Crystal	Case	Functional	Remark	Result
interstitial H near the Al2O3/In-terminated InAs(001) interface	4.5 Å into the amorphous Al2O3 from interface 2, the lower cation-terminated (001) face of InAs against Al2O3, bonded to 1 O at charge +1, bonded to 2 Al at charge -1	HISS	one site in one model; one charge is only metastable; includes a wider rearrangement of the stack; not converged with the cell's size; its depth differs with its charge; the same calculation in HSE06 missed its lab check	+1/-1 CTL relative to the InAs VBM 2.15 eV
As_In near the HfO2/In-terminated InAs(001) interface	6.7 Å into the InAs from interface 2, the lower cation-terminated (001) face of InAs against HfO2, at a site bonded to 4 As	HISS	one site in one model; one charge is only metastable; the same calculation in HSE06 missed its lab check	+1/0 CTL relative to the InAs VBM 0.74 eV